formula	symmetry	system	theory	remark	result
K2NiF4-type dicalcium silicate	-	O monovacancy (V<sub>O</sub>), Wyckoff 4c, x = 0, y = 0.5, z = 0	r2SCAN with HSE06 band edges	further charges may be stable	unpaired-spin count for q = +2 0.00; unpaired-spin count for q = +1 1; unpaired-spin count for q = 0 0.00
anatase (titanium dioxide)	-	vacancy–H defect pair (V<sub>Ti</sub>–H<sub>i</sub>)	hybrid DFT (HSE06)	the host may rearrange around v_Ti–H_i(0); the host may rearrange around v_Ti(0)	pairing energy for neutral pair from neutral constituents (isolated defects minus complex) 2.52 eV
tetragonal SrMgSbF	P4/nmm	substitutional Nd impurity at the Sr site (Nd<sub>Sr</sub>)	r2SCAN with HSE06 band edges	further charges may be stable; 4f levels left out	charge-state transition level (1+/0) referenced to the VBM 1.38 eV; charge-state transition level (1+/0) under the CBM 0.31 eV
kesterite Ag<sub>2</sub>ZnSnTe<sub>4</sub>	-	Ag monovacancy (V<sub>Ag</sub>), Wyck. 2a, frac. coords. 0 0 0, most defect-favoring growth limit	r2SCAN+rVV10 with HSE06 band edges	-	formation energy (E<sub>F</sub> = E<sub>g</sub>/2) 0.15 eV
orthorhombic Dy<sub>2</sub>NiSn<sub>6</sub>(110)	Cmmm	outermost layer Sn, subsurface Dy	DFT (r2SCAN)	-	directionally averaged tensile surface stress 1.4 N/m
orthorhombic MgHg<sub>2</sub>Se<sub>3</sub>	Imm2	substitutional Nd impurity at the Hg site (Nd<sub>Hg</sub>), at the defect's most favorable μ limit	r2SCAN+rVV10 with HSE06 band edges	-	E<sub>f</sub>(q = +1, E<sub>F</sub> = E<sub>VBM</sub>) 0.35 eV; E<sub>f</sub>(q = 0, E<sub>F</sub> = E<sub>VBM</sub>) 1.32 eV
orthorhombic Cd<sub>2</sub>ZnSe<sub>2</sub>S(310)	Cmc2<sub>1</sub>	outermost layer CdSe, subsurface CdZnSeS, from the bulk band edges	hybrid DFT (HSE06)	-	electron affinity 4.4 eV
cubic cuprous oxide	Pn-3m	Cl–Zn defect pair (Cl<sub>O</sub>–Zn<sub>Cu</sub>)	hybrid DFT (HSE06)	-	pairing energy for Fermi level in the middle of the gap (isolated defects minus complex) 0.51 eV; pairing energy for neutral pair from neutral constituents (isolated defects minus complex) 1.25 eV